Computed values

compound	system	theory	remark	result
wurtzite ZnO with Ca on 8.33% of the cation sites	(0001) film at 0% biaxial strain, one quasi-random Zn44Ca4O48 cell, uniform polarization reversal through the layered hexagonal structure	r²SCAN	not checked against measurements	ferroelectric switching energy barrier 217.6 meV per formula unit; energy difference between the reversed and initial states at fixed dopant positions 0.0 meV per formula unit; spontaneous polarisation along c, taken as half the switched charge 80.3 μC/cm2
polar Pca2₁ Hf0.5Zr0.5O2 containing Ba on 3.12% of cation sites together with compensating O-site vacancies on 1.56% of O sites	uniform cation-plane-crossing switching path through Pbcm (oxygen crosses), (001) film, ε_biax = -3%, one quasirandom Zr16Hf15BaO63 cell	r²SCAN+rVV10	not checked against measurements	ferroelectric switching energy barrier 105.4 meV per formula unit; energy difference between the reversed and initial states at fixed dopant positions 0.6 meV per formula unit; spontaneous polarisation along c, taken as half the switched charge 61.2 μC/cm2
wurtzite AlN with Ca on 16.7% of the cation sites and Ti on 16.7% of the cation sites	(0001) film at +1% biaxial strain, one quasi-random Al32Ca8Ti8N48 cell, lowest unconstrained path found for polarization reversal in 48 formula units	LDA	not checked against measurements	ferroelectric switching energy barrier 46.6 meV per formula unit
Hf-substituted wurtzite AlN (cation-site fraction 6.25%) with compensating cation vacancies (cation-site fraction 2.08%)	(0001)-oriented film at 0% epitaxial strain, biaxial, one Al44Hf3N48 special quasirandom structure, uniform switching through the hexagonal layered (h-BN-type) phase	HSE06 on r²SCAN+rVV10 geometries	not checked against measurements	ferroelectric switching energy barrier 351.0 meV per formula unit
wurtzite AlN with Ca on 16.7% of the cation sites and Si on 16.7% of the cation sites	(0001) film at -3% biaxial strain, one quasi-random Al32Ca8Si8N48 cell, lowest unconstrained path found for polarization reversal in 48 formula units	LDA	not checked against measurements	ferroelectric switching energy barrier 69.5 meV per formula unit
wurtzite GaN with Mg on 8.33% of the cation sites and Zr on 8.33% of the cation sites	(0001) film at 0% biaxial strain, one quasi-random Ga40Mg4Zr4N48 cell, uniform polarization reversal through the layered hexagonal structure	HSE06 on r²SCAN+rVV10 geometries	not checked against measurements	ferroelectric switching energy barrier 435.3 meV per formula unit
Y/W co-substituted Pca2₁ Hf0.5Zr0.5O2 (Y on 12.5% of cation sites, W on 6.25% of cation sites)	zero pressure, single Hf13Zr13Y4W2O64 SQS realization, lowest switching path found with all atoms free to move independently, 32 f.u.	r²SCAN	not checked against measurements	ferroelectric switching energy barrier 13.3 meV per formula unit
wurtzite Al0.67Sc0.33N with 2.08% Zn and 2.08% Hf on the cation sublattice	zero pressure, single Al30Sc16HfZnN48 SQS realization, lowest switching path found with all atoms free to move independently, 48 f.u.	PBEsol	not checked against measurements; its saddle is one of uniform reversal	ferroelectric switching energy barrier 37.1 meV per formula unit
wurtzite GaN with 16.7% Ca and 8.33% Nb on the cation sublattice	zero pressure, single Ga36Ca8Nb4N48 SQS realization, lowest switching path found with all atoms free to move independently, 48 f.u.	PBEsol	not checked against measurements	ferroelectric switching energy barrier 79.2 meV per formula unit
wurtzite GaN with 8.33% Mg and 8.33% Si on the cation sublattice	(0001)-oriented film at 0% biaxial strain, single Ga40Mg4Si4N48 special quasirandom structure, lowest unconstrained polarization-switching path found for 48 formula units	HSE06 on r²SCAN+rVV10 geometries	not checked against measurements	ferroelectric switching energy barrier 99.5 meV per formula unit
Mg/Ta co-substituted Pca2₁ ZrO2 (Mg on 6.25% of cation sites, Ta on 12.5% of cation sites)	stress-free, single Zr26Ta4Mg2O64 special quasirandom structure, collective polarization reversal through the Pbcm intermediate with oxygen crossing the cation planes	LDA	not checked against measurements	ferroelectric switching energy barrier 137.9 meV per formula unit; energy difference between the reversed and initial states at fixed dopant positions 4.5 meV per formula unit; spontaneous polarisation along c, taken as half the switched charge 68.3 μC/cm2
polar Pca2₁ Hf0.5Zr0.5O2 containing Lu on 6.25% of cation sites together with compensating O-site vacancies on 1.56% of O sites	(001) thin film, in-plane biaxial strain -2%, one Hf15Zr15Lu2O63 quasirandom supercell, homogeneous ferroelectric switching with the path passing through the tetragonal polymorph	r²SCAN	not checked against measurements	ferroelectric switching energy barrier 45.8 meV per formula unit; energy difference between the reversed and initial states at fixed dopant positions 12.3 meV per formula unit; spontaneous polarisation along c, taken as half the switched charge 53.7 μC/cm2